Simulation summary

| Compound | Symmetry | System | Method | Remark | Result |
|---|---|---|---|---|---|
| monoclinic HfO2 | - | sulfur substituting for oxygen neighboring sulfur substituting for oxygen, charge -1, spin 1/2, on the O site with 3 Hf at a mean 2.08 Å and the O site with 3 Hf at a mean 2.08 Å, about C1 symmetry, nucleus: S with 4 Hf at 2.43 to 2.89 Å and 4 O at 2.65 to 2.74 Å, part of the defect, 2.45 Å from the atom with the most spin | PBEsol on HSE06 geometries | the sign means little, as η is near 1 | ³³S nuclear quadrupole coupling constant 7.49 MHz |
| 4H-SiC | P6_3mc, #186 | sulfur substituting for silicon, 4H polytype, charge -1, spin 1/2, on the quasi-cubic site of Si, about Cs symmetry, nucleus: S with 3 C at 1.87 to 1.92 Å, part of the defect, 1.91 Å from the atom with the most spin | r2SCAN on HSE06 geometries | - | ³³S nuclear quadrupole coupling constant 46.4 MHz; N↑ − N↓ in the atom's Voronoi cell 0.142 electrons |